DFT results

L10 IrV (space group P4/mmm, tetragonal), tantalum-for-vanadium substitution (Ta_V), sublattice concentration 1/16 by r2SCAN+SOC (remark: doubtful: it includes the strain energy of another functional's geometry) => substitution energy E_sub -0.26 eV
Ti2CSi (space group P63/mmc), Sn substituting for Si, 1 in 8 by DFT (LDA) (remark: doubtful: it includes the strain energy of another functional's geometry) => substitution energy E_sub 0.61 eV
Fr2NaTlCl6 (space group Fm-3m), Hg substituting for Na, 1 in 4 by rMS-RPBEl (remark: doubtful: it includes the strain energy of another functional's geometry) => substitution energy E_sub 3.09 eV
cubic MnNi7 (space group Fm-3m, cubic), titanium-for-manganese substitution (TiMn), sublattice concentration 1/4 by optPBE-vdW (remark: doubtful: it includes the strain energy of another functional's geometry) => substitution energy E_sub -1.15 eV
orthorhombic BaMg2S3 (space group Immm, orthorhombic), tellurium-for-sulfur substitution (TeS) (6-fold site), sublattice concentration 1/27 by r2SCAN+SOC (remark: doubtful: it includes the strain energy of another functional's geometry) => substitution energy E_sub 1.47 eV
monoclinic Cu5OSe2 (space group P21/m, monoclinic), phosphorus-for-selenium substitution (PSe), sublattice concentration 1/8 by PET-OMat-S (machine-learned potential) => substitution energy E_sub 0.37 eV
D019 InNi3, gold-for-nickel substitution (AuNi), sublattice concentration 1/18 by MACE-MPA-0 (machine-learned potential) => substitution energy E_sub 0.21 eV
Cd2Zn4S3Se3 (space group Pm), Cl substituting for Se (site 2 of 3), 1 in 6 by DFT (LDA) (remark: doubtful: it includes the strain energy of another functional's geometry) => substitution energy E_sub 0.53 eV